DFT results

rock salt lead monoselenide [Fm-3m], Na-for-Pb substitution (NaPb) / HSE06 hybrid DFT / shortest Na–Se bond length, q = -1: 3.07 Å / Na dopant offset from the lattice site at q = -1: 0.00 Å